Computed values

crystal & space group & method & bulk modulus [GPa] \\
\hline
rhombohedral YCu$_4$ZnGa$_2$ & R$\bar{3}$m, no. 166 & DFT-r2SCAN & 105 \\
Ir3ZnB2 & Pmma & DFT-r2SCAN & 247 \\
K2NiF4-type cesium tetrachlorocadmate & I4/mmm, no. 139 & r²SCAN+rVV10 & 24 \\
tetragonal Sr$_2$Cu$_4$BiAs$_3$ & P$\bar{4}$m2, no. 115 & DFT-r2SCAN & 76 \\
tetragonal Sc$_6$C$_2$Sb$_3$ & I4/mmm, no. 139 & DFT-r2SCAN & 83 \\
SrRhSi & P4/nmm & r²SCAN+rVV10 & 42 \\
V2W & Fd-3m & DFT-r2SCAN & 249 \\
monoclinic Y$_2$PdGe & P2$_1$/m, no. 11 & DFT-r2SCAN & 86 \\
orthorhombic SmFeB$_4$ & Pbam, no. 55 & DFT-r2SCAN & 189 \\
orthorhombic Ta$_{14}$NbRh & Cmmm, no. 65 & DFT-r2SCAN & 207 \\
orthorhombic Ir$_2$TiSi & Cmcm, no. 63 & DFT-r2SCAN & 249 \\
rhombohedral Ta$_2$VSe$_4$S$_2$ & R3m, no. 160 & r²SCAN+rVV10 & 48 \\